Calculated properties

## tetragonal CaTiO3 (space group I4/mcm, tetragonal), -1.5% [001] uniaxial strain
HSE06 results
avg. transverse strain εT: 0.469 %

## TlGaSSe (space group P3m1, trigonal), +0.75% [1-100] uniaxial strain
HSE06+D3 results
avg. transverse strain εT: -0.266 %

## Mg3BN3 (space group P4/mmm, tetragonal), +1.5% [001] uniaxial strain
HSE06 results
avg. transverse strain εT: -0.242 %

## wurtzite CdO (space group P63mc), -2% uniaxial strain along [11-20]
PBEsol results
avg. transverse strain εT: 0.911 %

## Ca3YPt4 (space group I4/mmm, tetragonal), -0.75% [001] uniaxial strain
r2SCAN results
avg. transverse strain εT: 0.250 %

## BiTiF6 (space group R-3, rhombohedral), -0.75% [0001] uniaxial strain
r2SCAN results
avg. transverse strain εT: 0.527 %

## MgTa2O6 (space group P42/mnm), -3% uniaxial strain along [110]
HSE06 results
avg. transverse strain εT: 0.446 %

## CuInSn2O6 (space group R3), -4.5% uniaxial strain along [0001]
r2SCAN results
avg. transverse strain εT: 0.985 %

## Ti3NbC2N2 (space group R3m, rhombohedral), -1.5% [11-20] uniaxial strain
r2SCAN results
avg. transverse strain εT: 0.350 %

## CsIrF6 (space group R-3m), -0.75% uniaxial strain along [0001]
r2SCAN results
avg. transverse strain εT: 0.095 %

## beta-MoSi2 (space group P6_222, hexagonal), +3% [0001] uniaxial strain
HSE06 results
avg. transverse strain εT: -0.728 %

## Co6SiSb (space group P4/mmm, tetragonal), -1.5% [001] uniaxial strain
PBEsol results
avg. transverse strain εT: 0.591 %

## SnSi5C6 (space group R3, rhombohedral), -3% [0001] uniaxial strain
r2SCAN results
avg. transverse strain εT: 0.325 %

## GeBi2Te4 (space group R-3m, rhombohedral), -3.6% [11-20] uniaxial strain
r2SCAN+rVV10 results
avg. transverse strain εT: 1.128 %

## tetragonal Ni3P, +1.2% [001] uniaxial strain
r2SCAN results
avg. transverse strain εT: -0.444 %

## NaSrSb (space group P6_3/mmc, hexagonal), -0.5% [1-100] uniaxial strain
HSE06 results
avg. transverse strain εT: 0.222 %

## Ni2Mo3O8 (space group P6_3mc, hexagonal), +2% [0001] uniaxial strain
r2SCAN results
remark: doubtful: a label or description may not fit the structure that was computed
avg. transverse strain εT: -0.458 %

## Ta8Hg (space group I4/mmm, tetragonal), +2.4% [110] uniaxial strain
r2SCAN results
avg. transverse strain εT: -0.759 %

## Cd2Zn3S3Se2 (space group R3m, rhombohedral), +0.8% [0001] uniaxial strain
PBEsol results
avg. transverse strain εT: -0.235 %

## Pb5SnSe6 (space group P-3m1, trigonal), +3% [0001] uniaxial strain
HSE06 results
avg. transverse strain εT: -0.972 %

## Ba2Zn2GeSn (space group P-6m2, hexagonal), +1.5% [0001] uniaxial strain
r2SCAN results
avg. transverse strain εT: -0.274 %

## NbW7 (space group P4/mmm, tetragonal), +2.4% [110] uniaxial strain
r2SCAN results
avg. transverse strain εT: -0.611 %

## Ru3Co2 (space group I4/mmm, tetragonal), +2.4% [001] uniaxial strain
PBEsol results
avg. transverse strain εT: -0.742 %

## Sc2CrNi9 (space group P4/mmm), +1% uniaxial strain along [001]
PBEsol results
avg. transverse strain εT: -0.335 %

## MnFe4Al3 (space group P4/mmm, tetragonal), -1% [001] uniaxial strain
PBEsol results
avg. transverse strain εT: 0.312 %

## TiCo2NiSi5 (space group P3m1, trigonal), +1.6% [11-20] uniaxial strain
r2SCAN results
avg. transverse strain εT: -0.466 %

## NbMoAl6 (space group P4/mmm), -3% uniaxial strain along [001]
r2SCAN results
avg. transverse strain εT: 0.684 %

## NaGeBiTe3 (space group P3m1, trigonal), -1% [0001] uniaxial strain
HSE06 results
avg. transverse strain εT: 0.238 %

## tetragonal InTe (space group I4/mcm, tetragonal), +0.8% [001] uniaxial strain
r2SCAN results
avg. transverse strain εT: -0.253 %

## HfPdAg (space group I4mm, tetragonal), -1% [110] uniaxial strain
r2SCAN results
avg. transverse strain εT: 0.260 %

## Pd2AuMg (space group P42/mmc), +1% uniaxial strain along [110]
r2SCAN results
avg. transverse strain εT: -0.326 %

## La2Al2Pb3Ge (space group P3m1, trigonal), -1.6% [11-20] uniaxial strain
PBEsol results
avg. transverse strain εT: 0.675 %